First-principles data

| formula | symmetry | theory | volume [Å³ per atom] |
|---|---|---|---|
| Ba2Bi2Se5 | Ima2 | r2SCAN+rVV10 | 35 |
| InFe2Sc6 | Immm | r²SCAN | 21 |
| CsLaPo2 | R-3m | r2SCAN+rVV10 | 45 |
| IrLa2 | Pnma | r²SCAN | 34 |